Computed values

When BaPt5Ga3 (Cmcm) is calculated with DFT-r2SCAN, the volume-specific absorption cross-section σ_abs/V of a small sphere in H₂O (400–700 nm) is 19 μm²/μm³ and the volume-specific absorption cross-section σ_abs/V of a small sphere in H₂O (700–1350 nm) is 5.7 μm²/μm³.
We ran DFT-r2SCAN on intermetallic Mg3Cu2Ga3 (Cmcm) and found that its volume-specific absorption cross-section σ_abs/V of a small sphere in H₂O (400–700 nm) is 12 μm²/μm³ and its volume-specific absorption cross-section σ_abs/V of a small sphere in H₂O (700–1350 nm) is 2.9 μm²/μm³.
When Y6AsP3Se2 (C2/m) is calculated with DFT-r2SCAN, the volume-specific absorption cross-section σ_abs/V of a small sphere in H₂O (400–700 nm) is 8.7 μm²/μm³ and the volume-specific absorption cross-section σ_abs/V of a small sphere in H₂O (700–1350 nm) is 18 μm²/μm³.
When Sc8Ge3PSe4 (R-3m) is calculated with DFT-r2SCAN, the volume-specific absorption cross-section σ_abs/V of a small sphere in H₂O (400–700 nm) is 16 μm²/μm³ and the volume-specific absorption cross-section σ_abs/V of a small sphere in H₂O (700–1350 nm) is 5.1 μm²/μm³.
We ran DFT-r2SCAN on intermetallic LaRhGa5 (P4/mmm) and found that its volume-specific absorption cross-section σ_abs/V of a small sphere in H₂O (400–700 nm) is 15 μm²/μm³ and its volume-specific absorption cross-section σ_abs/V of a small sphere in H₂O (700–1350 nm) is 4.7 μm²/μm³.
We ran DFT-r2SCAN on intermetallic EuIn (P4/mmm) and found that its volume-specific absorption cross-section σ_abs/V of a small sphere in H₂O (400–700 nm) is 16 μm²/μm³ and its volume-specific absorption cross-section σ_abs/V of a small sphere in H₂O (700–1350 nm) is 7.5 μm²/μm³.
When intermetallic SrCaNi3 (P3m1) is calculated with r²SCAN+rVV10, the volume-specific absorption cross-section σ_abs/V of a small sphere in H₂O (400–700 nm) is 29 μm²/μm³ and the volume-specific absorption cross-section σ_abs/V of a small sphere in H₂O (700–1350 nm) is 7.6 μm²/μm³.
We ran DFT-r2SCAN on CaYCo4P4 (calcium yttrium cobalt phosphide) (P4/mmm) and found that its volume-specific absorption cross-section σ_abs/V of a small sphere in H₂O (400–700 nm) is 18 μm²/μm³ and its volume-specific absorption cross-section σ_abs/V of a small sphere in H₂O (700–1350 nm) is 7.4 μm²/μm³.
When Y3AlN2 (yttrium aluminum nitride) (P63/mmc) is calculated with DFT-r2SCAN, the volume-specific absorption cross-section σ_abs/V of a small sphere in H₂O (400–700 nm) is 27 μm²/μm³ and the volume-specific absorption cross-section σ_abs/V of a small sphere in H₂O (700–1350 nm) is 8.4 μm²/μm³.
We ran DFT-r2SCAN on CrMn2ZnN (chromium manganese zinc nitride) (P4/mmm) and found that its volume-specific absorption cross-section σ_abs/V of a small sphere in H₂O (400–700 nm) is 16 μm²/μm³ and its volume-specific absorption cross-section σ_abs/V of a small sphere in H₂O (700–1350 nm) is 4.8 μm²/μm³.
When intermetallic Sc2TiZn3 (P4/mmm) is calculated with DFT-r2SCAN, the volume-specific absorption cross-section σ_abs/V of a small sphere in H₂O (400–700 nm) is 17 μm²/μm³ and the volume-specific absorption cross-section σ_abs/V of a small sphere in H₂O (700–1350 nm) is 6.1 μm²/μm³.
When intermetallic YbIn (Pm-3m) is calculated with DFT-r2SCAN, the volume-specific absorption cross-section σ_abs/V of a small sphere in H₂O (400–700 nm) is 13 μm²/μm³ and the volume-specific absorption cross-section σ_abs/V of a small sphere in H₂O (700–1350 nm) is 7.0 μm²/μm³.